Calculated properties

| Formula | Space group | System | Functional | Result |
|---|---|---|---|---|
| PtZr2S3Se3 | R3 | lattice parameters set to HfZr2S3Se3 values | r2SCAN+D3(BJ) | nearest-neighbor distance averaged over all atoms 2.506 Å; mean Pt-site bond distance (CN = 6) 2.498 Å |
| PdNb2Te6 | - | ultrathin sheet | DFT-r2SCAN | nearest-neighbor distance averaged over all atoms 2.722 Å; height difference Δz between the highest and lowest atoms 4.235 Å; cell parameter a 3.597 Å; lattice parameter b 20.28 Å; mean Te-site bond distance (CN = 3) 2.802 Å |
| orthorhombic CuGeO3 | Pmma | +4.5% shear strain between [001] and [100] | r2SCAN+D3(BJ) | nearest-neighbor distance averaged over all atoms 1.792 Å; shortest bond length from Cu to its first coordination sphere 1.931 Å; largest Cu–ligand distance in the first coordination shell 1.942 Å |
| TaCr8 | I4/mmm | [100]–[001] shear strain: +3.38% | DFT-r2SCAN | nearest-neighbor distance averaged over all atoms 2.388 Å; shortest bond length from Ta to its first coordination sphere 2.551 Å; largest Ta–ligand distance in the first coordination shell 2.931 Å |
| Mn6ZnSnN2 | P4/mmm | +3% strain along [100], no Poisson relaxation | DFT-r2SCAN | nearest-neighbor distance averaged over all atoms 2.185 Å; shortest bond length from N to its first coordination sphere 1.989 Å; largest N–ligand distance in the first coordination shell 2.074 Å |
| In3GaAs2Sb2 | Pmm2 | +1% uniaxial strain along [010], other dimensions held | DFT-r2SCAN | nearest-neighbor distance averaged over all atoms 2.664 Å; shortest bond length from As to its first coordination sphere 2.562 Å; largest As–ligand distance in the first coordination shell 2.685 Å |
| LiMgCu12Al2 | Imm2 | biaxially strained by +1.6% in the (010) plane, cell otherwise fixed | DFT-r2SCAN | nearest-neighbor distance averaged over all atoms 2.567 Å; shortest bond length from Li to its first coordination sphere 2.585 Å; largest Li–ligand distance in the first coordination shell 2.624 Å |
| Mg3Pb4S3Se4 | R3m | [11-20]–[0001] shear strain: +3.38% | DFT-r2SCAN | nearest-neighbor distance averaged over all atoms 2.807 Å; shortest bond length from S to its first coordination sphere 2.634 Å; largest S–ligand distance in the first coordination shell 3.069 Å |
| BaCd2 | Cmmm | on the lattice of BaAg2 | DFT-PBEsol | nearest-neighbor distance averaged over all atoms 3.009 Å; mean Cd-site bond distance (CN = 3) 2.770 Å |
| Hg2CdSTe2 | I-4m2 | lattice parameters set to Hg2ZnSTe2 values | DFT-PBEsol | nearest-neighbor distance averaged over all atoms 2.636 Å; mean Cd-site bond distance (CN = 4) 2.731 Å |
| Pt4Cu5Al3 | P3m1 | lattice parameters set to Ag4Cu5Al3 values | DFT-r2SCAN | nearest-neighbor distance averaged over all atoms 2.547 Å; average distance from the Pt site to the atoms in its nearest-neighbour shell 2.800 Å |
| chalcopyrite CuInSe2 | I-42d | +5.4% shear strain between [001] and [100] | DFT-r2SCAN | nearest-neighbor distance averaged over all atoms 2.467 Å; shortest bond length from Cu to its first coordination sphere 2.418 Å; largest Cu–ligand distance in the first coordination shell 2.433 Å |
| AlBN2 | P3m1 | biaxially strained by +1.5% in the (0001) plane, cell otherwise fixed | DFT-PBEsol | nearest-neighbor distance averaged over all atoms 1.653 Å; shortest bond length from B to its first coordination sphere 1.521 Å; largest B–ligand distance in the first coordination shell 1.521 Å |
| RuCo2Ni2Si10 | R3m | biaxially strained by -3.6% in the (0001) plane, cell otherwise fixed | DFT-r2SCAN | nearest-neighbor distance averaged over all atoms 2.246 Å; shortest bond length from Ni to its first coordination sphere 2.237 Å; largest Ni–ligand distance in the first coordination shell 2.358 Å |
| Y2NBi | P4/nmm | +2.25% shear strain between [100] and [001] | DFT-r2SCAN | nearest-neighbor distance averaged over all atoms 2.497 Å; shortest bond length from N to its first coordination sphere 2.210 Å; largest N–ligand distance in the first coordination shell 2.393 Å |
| SeO2Br2 | P4/mmm | lattice parameters set to TeO2Br2 values | DFT-r2SCAN | nearest-neighbor distance averaged over all atoms 2.096 Å; mean Se-site bond distance (CN = 4) 1.917 Å |
| NbV5 | Cmmm | -1.5% biaxial strain in the (001) plane, other dimensions held | DFT-r2SCAN | nearest-neighbor distance averaged over all atoms 2.529 Å; shortest bond length from Nb to its first coordination sphere 2.603 Å; largest Nb–ligand distance in the first coordination shell 3.048 Å |
| WZ indium monoarsenide | - | +3% strain along [0001], no Poisson relaxation | DFT-r2SCAN | nearest-neighbor distance averaged over all atoms 2.663 Å; shortest bond length from As to its first coordination sphere 2.663 Å; largest As–ligand distance in the first coordination shell 2.702 Å |
| Nb2TaVSi4Sb4 | I4mm | lattice parameters set to Nb2TaVGe4Sb4 values | DFT-r2SCAN | nearest-neighbor distance averaged over all atoms 2.716 Å; mean Si-site bond distance (CN = 8) 2.654 Å |
| W2Mo2SSe7 | P3m1 | biaxially strained by +1.5% in the (0001) plane, cell otherwise fixed | r2SCAN+rVV10 | nearest-neighbor distance averaged over all atoms 2.524 Å; shortest bond length from S to its first coordination sphere 2.438 Å; largest S–ligand distance in the first coordination shell 2.438 Å |
| BaCoSeSO8 | Cm | 120° spin-spiral state | DFT-PBEsol | nearest-neighbor distance averaged over all atoms 1.703 Å |
| Hf3Nb3Pt2 | Pmm2 | lattice parameters set to Ta3Nb3Pt2 values | DFT-r2SCAN | nearest-neighbor distance averaged over all atoms 2.644 Å; mean Hf-site bond distance (CN = 14) 3.003 Å |
| MgHgPb2As4 | I-4 | biaxially strained by +1% in the (001) plane, cell otherwise fixed | DFT-r2SCAN | nearest-neighbor distance averaged over all atoms 2.671 Å; shortest bond length from As to its first coordination sphere 2.643 Å; largest As–ligand distance in the first coordination shell 2.739 Å |
| Mg4AuCu2Al | C2/m | [100]–[010] shear strain: +0.75% | DFT-PBEsol | nearest-neighbor distance averaged over all atoms 2.716 Å; shortest bond length from Au to its first coordination sphere 2.704 Å; largest Au–ligand distance in the first coordination shell 2.778 Å |